* Ti₂Hf₂SSe₇ (P3m1), +2% biaxial strain in the (0001) plane: vdW-DF2 (remark: doubtful: the gap is so narrow that the bands may be crossed or inverted) calculated energy band gap 0.13 eV
* AgSrAsO₄ (Cmcm), on the lattice of CaAgAsO4: r2SCANh calculated energy band gap 2.76 eV
* Pb₃SiGe₄ (R3m): PBEsol calculated energy band gap 0.00 eV
* potassium hydrogen sulfide (KHS) (Cmcm): HSE06 calculated energy band gap 4.28 eV
* GaZr₂N (R3̄m): HSE06 calculated energy band gap 0.00 eV
* Al₂GaScN₄ (P3m1): HSE06 calculated energy band gap 4.08 eV
* Zn₇CaO₈ (P3m1): PBE0 calculated energy band gap 3.50 eV
* MoNaCsCl₆ (P312), -1.2% biaxial strain in the (0001) plane: HSE06 calculated energy band gap 1.52 eV